Calculated properties

## α-quartz SiO2 (P3221), Mg_{Si}-As_{Si} pair, charge -1
r2SCAN results
net Bader charge of one oxygen atom located 0.8 Å from the centre of the defect: -1.15 e
net Bader charge of one oxygen atom located 2.3 Å from the centre of the defect: -1.58 e
net Bader charge of one oxygen atom located 2.4 Å from the centre of the defect: -1.36 e
O QTAIM charge (single atom, 2.8 Å from the defect centre, lower-valued of 2 site types there): -1.58 e
O QTAIM charge (single atom, 2.8 Å from the defect centre, higher-valued of 2 site types there): -1.36 e
O QTAIM charge (single atom, 3.0 Å from the defect centre, lower-valued of 2 site types there): -1.58 e

## hydroxylated α-Al2O3(0001), with 15.3 bridging OH per nm², surface O atom (bonded to H and 2 Al, and to Hf of the adsorbate; donating 2 H bonds to O; level with the adsorbate-free surface's top heavy atom; O-Al 1.91 to 2.02 Å, O-adsorbate Hf 2.18 Å) beside the adsorbed product of the step O-H* + HfI4 → O-HfI3* + HI, coverage 0.73 per nm²
r2SCAN on r2SCAN+rVV10 geometries results
remark: the product may have lower forms
ground-state Bader charge of O: -1.48 e
net Bader charge of the core-ionized oxygen atom, core-hole charge included: -0.95 e

## monoclinic HfO2 (P21/c), C on O's site next to Mg on Hf's site, charge +2, on the O site with 3 Hf at 2.04 to 2.14 Å
r2SCAN results
q_Bader(O) at 3.5 Å from the defect centre (mean of 2 atoms, lower-valued of 2 distinct sets there): -1.33 e
O QTAIM charge (single atom, 3.5 Å from the defect centre, higher-valued of 2 site types there): -1.29 e
net Bader charge of one oxygen atom located 4.0 Å from the centre of the defect: -1.30 e
net Bader charge of one hafnium atom located 4.1 Å from the centre of the defect: 2.65 e
net Bader charge of one oxygen atom located 4.1 Å from the centre of the defect: -1.34 e